Simulation summary

| compound | space group | theory | remark | result |
|---|---|---|---|---|
| MoSiC₂ | #115 | SevenNet-l3i5 (machine-learned potential) | doubtful: it relaxed to a cell whose proportions differ from the given one's by over 8% | c11 362.5 GPa; c12 93.50 GPa; c13 220.2 GPa; c33 406.0 GPa; c44 -13.27 GPa |
| lanthanum scandium oxide | #156 | DFT (PBE) | doubtful: the cell is unstable against strain in DFT | c11 181.8 GPa; c12 135.1 GPa; c13 63.68 GPa; c33 110.4 GPa; c44 54.17 GPa |
| cubic titanium(II) hydride | - | PW91 | doubtful: the cell is unstable against strain in DFT | c11 118.1 GPa; c12 151.2 GPa; c44 -20.45 GPa |
| AgScO₂ | #156 | DFT (LDA) | doubtful: the cell is unstable against strain in DFT | c11 148.7 GPa; c12 116.8 GPa; c13 87.45 GPa; c33 148.8 GPa; c44 -40.68 GPa |
| In2TeO | R-3m | SevenNet-0 (machine-learned potential) | - | c11 27.95 GPa; c12 110.7 GPa; c13 40.46 GPa; c33 58.51 GPa; c44 21.44 GPa |
| SnAsBr | #156 | rVV10 | doubtful: the cell is unstable against strain in DFT | c11 5.15 GPa; c12 82.61 GPa; c13 21.84 GPa; c33 33.81 GPa; c44 -43.46 GPa |
| lutetium orthoniobate | #141 | MACE-MPA-0 (machine-learned potential) | - | c11 229.5 GPa; c12 105.0 GPa; c13 81.06 GPa; c33 223.3 GPa; c44 -86.51 GPa |
| Sc₅NiN₆ | #164 | PET-OMat-S (machine-learned potential) | - | c11 -25.81 GPa; c12 521.7 GPa; c13 90.61 GPa; c33 358.4 GPa; c44 -783.0 GPa |
| β-tritin tetranitride | - | WC | doubtful | c11 6.37 GPa; c12 247.4 GPa; c13 70.54 GPa; c33 245.2 GPa; c44 36.48 GPa |
| Mo₆NiTe₈ | #148 | SevenNet-l3i5 (machine-learned potential) | - | c11 47.11 GPa; c12 37.11 GPa; c13 43.53 GPa; c33 124.2 GPa; c44 14.58 GPa |
| hafnium germanate | #115 | PBE+U | doubtful: the cell is unstable against strain in DFT | c11 232.1 GPa; c12 254.5 GPa; c13 73.68 GPa; c33 170.1 GPa; c44 -513.4 GPa |
| calcium metaniobate | #225 | DFT (PBE) | doubtful | c11 417.6 GPa; directionally averaged hole effective mass (harmonic mean) 1.513 mₑ |
| LaPdBiSb | #129 | MACE-MPA-0 (machine-learned potential) | - | c11 102.9 GPa; c12 50.04 GPa; c13 43.74 GPa; c33 78.30 GPa; c44 -6.05 GPa |
| ZnSiPSb | #160 | PET-MAD-S 1.6 (machine-learned potential) | - | c11 60.25 GPa; c12 65.87 GPa; c13 36.80 GPa; c33 113.8 GPa; c44 29.63 GPa |
| SbAlP₂ | #115 | MACE-MPA-0 (machine-learned potential) | doubtful: the cell is unstable against strain in DFT | c11 80.62 GPa; c12 31.08 GPa; c13 50.51 GPa; c33 99.72 GPa; c44 -10.83 GPa |
| Zr₂Si₄CGe₅ | #156 | PET-OMat-S (machine-learned potential) | - | c11 73.49 GPa; c12 54.75 GPa; c13 63.73 GPa; c33 172.4 GPa; c44 -4.94 GPa |